Calculated properties

| formula | theory | remark | result |
|---|---|---|---|
| a-Ge29Se36S35 | DFT (r2SCAN) | a learned potential made the glass | static relative permittivity εr 6.35 |
| a-Si0.93Mg0.07O1.501N0.286 | DFT (r2SCAN) | a learned potential made the glass | calculated bandgap with tail states 3.96 eV |
| amorphous Ge27Sb15Se29Te29 | DFT (r2SCAN) | a learned potential made the glass | static relative permittivity εr 24.5 |
| a-As7Ge7Te63S23 | r2SCAN with HSE06's shift | a learned potential made the glass | refractive index at 1550 nm 4.176 |